Simulation summary

Within HSE06+D3(BJ), triclinic SbI5 [P-1] (pressure: 6 GPa) is found to have a calculated band gap of 0.00 eV.

Within r2SCANh, MgCdCoAs2O8 [P1] is found to have a calculated band gap of 2.58 eV.

Within HSE, orthorhombic La3PbTe4 [Cmmm] is found to have a calculated band gap of 0.00 eV.

Within HSE, rhombohedral Al4CuCo2Ni [R-3m] is found to have a calculated band gap of 0.00 eV.

tetragonal RbCaCl3 (rubidium calcium trichloride) [P4/mbm] was studied in vdW-DF-cx, where its calculated band gap equals 5.38 eV.

Within HISS, monoclinic ordered Y2S0.5Te2.5 [C2/m] (lattice fixed to that of Sc4STe5) is found to have a calculated band gap of 0.00 eV.

rhombohedral RhCdCl6 [R-3] was studied in PBEsol+DMFT, where its calculated band gap equals 0.00 eV.

Within HSE, tetragonal Ga3La [I4/mmm] is found to have a calculated band gap of 0.00 eV.